Computed values

ScGaAlInO6 (R3, No. 146) was studied in PBE, where its atomic volume equals 12 Å³/atom.